r2SCAN+rVV10 gives a surface Hf atom (bonded to 6 O, and to Cl of the adsorbate; 3.2 Å below the adsorbate-free surface's top heavy atom) beside intact adsorbed MoOCl4 on a-HfO$_2$ (6.7 OH/nm²) (surface coverage 0.84 nm⁻²) (remark: one small patch, and a learned potential made the glass; at best metastable, as a reacted form is lower; a bond of the surface opens) a d$_{min}$(Hf–O) of 1.99 Å, a largest bonded Hf–O distance of 2.38 Å and a Hf–Cl bond length to the adsorbate of 2.86 Å.